Simulation summary

compound; method; remark; rate per path of exchange with a surface atom (25 °C) [s⁻¹]; rate per path of exchange with a surface atom (100 °C) [s⁻¹]; rate per path of exchange with a surface atom (250 °C) [s⁻¹]; rate per path of exchange with a surface atom (400 °C) [s⁻¹]
Ta adatom on Cu(100); transition-state theory on PBEsol with r2SCAN+rVV10's prefactor; "the same calculation in r2SCAN+rVV10 missed its lab check on barriers; functionals disagree on its spin; the prefactor is assumed, and may be tenfold off"; 600; 51000; 8.1e+06; 1.3e+08